Calculated properties

B_Si–H_i in beta-N4Si3 (No. 176) (charge -1, spin 1/2, about C1 symmetry, nucleus: N with 3 Si at 1.73 to 1.74 Å, 2.5 Å from the atom with the most spin) was studied in DD-PBE0 on HSE06 geometries (remark: this charge is never the stable one), where its ¹⁴N isotropic hyperfine coupling constant equals 4.08 MHz, its b(¹⁴N) in A∥ = a + 2b equals 2.23 MHz, its ¹⁴N quadrupole coupling constant e²qQ/h equals -2.38 MHz and its spin density integrated over the atom's Voronoi cell equals 0.035 electrons.